Formula; System; Functional; Remark; Result
Si(100)-(2×1), with one OH and one H on each dimer, and every OH on the same side of the row; reaction O-H* + SiH3(NiPr2) → O-SiH3* + HNiPr2 (first ligand exchange), 1.18 nm² cell; HSE06-D3(BJ)//r2SCAN+rVV10; r2SCAN+rVV10 missed its lab check on barriers; "activation barrier (from the adsorbed state) 0.38 eV; transition-state energy (relative to the separated reactants) -0.34 eV; reverse barrier (from the adsorbed products) 0.83 eV; overall barrier (largest rise from any state to a later one, desorption included) 0.39 eV"
α-cristobalite SiO2(101) with 4.9 single silanols per nm²; "etch step (*CH2)2(*O)SiF + HCl(g) → (*CH2)(*O)SiClF + *CH3 (HCl breaking the Si-C back bond; CH2 in place of two of the site's O neighbours), 1.63 nm² cell"; RPBE//r2SCAN+rVV10; r2SCAN+rVV10 missed its lab check on barriers; "activation barrier (from the adsorbed state) 1.99 eV; transition-state energy (relative to the separated reactants) 1.83 eV; reverse barrier 1.32 eV"